Calculated properties

scalar-relativistic Hartree-Fock gives an isolated pair of neutral Cu and Rh atoms (lowest electronic state found, relative to the separate atoms) (remark: not checked against measurements) an energy relative to the separated atoms at R = 2.2 Å of 0.402 eV.
DFT-PBEsol predicts that the band of the bend of OH bonded to Si (2 modes per cell) at the reacting site after the step O-H* + Si(nPr)Cl3 → O-SiCl3* + C3H8 on α-cristobalite SiO2(101) with 4.9 single silanols per nm² (1.6 nm² cell) (remark: such values missed their lab check in r2SCAN+rVV10; the product may have lower forms; less sure, as it couples to atoms that were held) has a mean harmonic wavenumber weighted by IR intensity of 869 cm^-1.
HSE06 ΔSCF on r²SCAN+rVV10 geometries predicts that a C atom (in C2H6Al; bonded to 3 H and Al; one of 2 alike) of the adsorbed product of the step N-H* + AlMe3 → N-AlMe2* + CH4 on Si₃N₄(0001) (β phase, NH₂: 6.0 nm⁻², NH: 6.0 nm⁻²) (surface coverage 0.67 nm⁻²) (remark: not checked against measurements; the product may have lower forms) has a C 1s binding energy shift relative to C bonded to 3 H and Al in gas-phase trimethylaluminum of -2.62 eV.
RPBE-D3//r²SCAN+rVV10 gives hydroxylated α-Al₂O₃(0001) (15.3 bridging OH per nm²) with adsorbed VCl₄ (molecularly adsorbed at 0.73 per nm²) (remark: not checked against measurements; a bond of the surface opens) an electronic adsorption energy ΔE_ads, exothermic negative of -1.66 eV.
optB88-vdW//rev-vdW-DF2 gives the reaction RhO(cod)* → RhO* + cod* on Rh(111) (cod: 1,5-cyclooctadiene) (remark: the same calculation in rev-vdW-DF2 missed its lab check; DFT didn't follow the whole path) an energy barrier for the surface reaction from the adsorbed initial state of 1.78 eV.
r²SCAN on HSE06 geometries predicts that Si on Hf's site in HfZrO4 (space group Pc) (polar orthorhombic phase, Hf and Zr in alternate (001) planes, charge +1, spin 1/2, about C1 symmetry, nucleus: Zr with 7 O at 2.10 to 2.22 Å, 2.14 Å from the atom with the most spin) (remark: the isotropic part is numerically unsure by about 3 MHz; the isotropic part lacks core polarization; in a test radical the isotropic part was over 25% off the all-electron value) has a ⁹¹Zr isotropic hyperfine coupling constant of 7.98 MHz.
DFT (LDA) predicts that Ruddlesden-Popper Sr₄Ti₃O₁₀ with 1 Ti replaced by Zr per 2 formula units (stress-free, space group C2/m, the ideal Ruddlesden-Popper cell's axes a ≤ b, single domain at 0 K and fixed strain) (remark: the same calculation in r2SCAN+rVV10 missed its lab check) has a mean zero-frequency dielectric permittivity ε(0) of 101, a zero-frequency relative permittivity along a of 130, a static permittivity in the b direction of 131 and a static relative permittivity along the c axis of 39.9.
a mean-field microkinetic model on r²SCAN+rVV10//rev-vdW-DF2 (worse than guessing on published processes) predicts that thermal ALD of Mo3Si on Si-terminated Mo3Si(110) from MoOCl4, then SiCl4, then H2 (doses: 10 Pa for 2 s then 100 Pa for 10 s then 100 Pa for 10 s, with 5 s purges) (remark: this model missed its lab check; saturation is unsure, as dense layers rebuild the surface; no growth of Mo3Si, with solid MoO2 favoured; that may be false, as this functional puts deposition too far uphill) has a net growth per cycle (GPC) of Mo at 200 °C of 0.00 atoms/nm², a net growth per cycle (GPC) of Si at 200 °C of 0.00 atoms/nm², a net growth per cycle (GPC) of Mo at 300 °C of 0.00 atoms/nm² and a net growth per cycle (GPC) of Si at 300 °C of 0.00 atoms/nm².